Within PET-OMAD-S (machine-learned potential), SbS2 (No. 12) (relaxed from C2) (remark: doubtful: it includes the strain energy of another functional's geometry) is found to have an enthalpy of formation of -0.24 eV/atom.
Within GGA-PBEsol, CaLaAuZn (No. 216) is found to have an enthalpy of formation of -0.53 eV/atom.